First-principles data

DFT-r2SCAN predicts that Co5IrGa6 [#65] (remark: metallic, and in good metals electrons carry most of the heat) has a ratio of bulk modulus to shear modulus of 2.31, a longitudinal sound velocity of 5.37 km/s, a transverse speed of sound of 2.81 km/s, an average speed of sound of 3.15 km/s, a characteristic Debye temperature Θ of 408 K and a κ_min of 1.2 W m⁻¹ K⁻¹.

r2SCAN+rVV10 predicts that C22H23ClN2O3 [#1] has a ratio of bulk modulus to shear modulus of 1.91, a longitudinal sound velocity of 3.78 km/s, a transverse speed of sound of 2.10 km/s, an average speed of sound of 2.34 km/s, a characteristic Debye temperature Θ of 337 K and a κ_min of 1.0 W m⁻¹ K⁻¹.